crystal & system & theory & electronic (clamped-ion) part of the piezoelectric coefficient e33 [C/m²] & ionic contribution to the piezoelectric coefficient e33 [C/m²] & unrelaxed-ion elastic constant C33 [GPa] \\
\hline
gallium-doped wurtzite AlN (8.33% of cation sites) & stress-free, one quasi-random Al44Ga4N48 cell, single domain & r2SCAN+rVV10 & -0.48 & 1.89 & 475 \\
wurtzite Al0.67Sc0.33N with Gd on 8.33% of the cation sites & stress-free, one quasi-random Al28Sc16Gd4N48 cell, single domain & r2SCAN+rVV10 & -0.52 & 3.01 & 348 \\
wurtzite Al0.75Sc0.25N with Zn on 18.8% of the cation sites and compensating vacancies on 6.25% of the N sites & stress-free, one quasi-random Al27Sc12Zn9N45 cell, single domain & r2SCAN+rVV10 & -0.43 & 2.62 & 337 \\
wurtzite-structure AlN containing 6.25 at.% zinc and 2.08 at.% tungsten relative to total cations & stress-free, one quasi-random Al44Zn3WN48 cell, single domain & r2SCAN+rVV10 & -0.48 & 2.02 & 463 \\